Simulation summary

diamond (C) by DFT-PBE => calculated bandgap energy 4.3 eV; vs observed: band gap 5.5 eV (diamond, 300 K)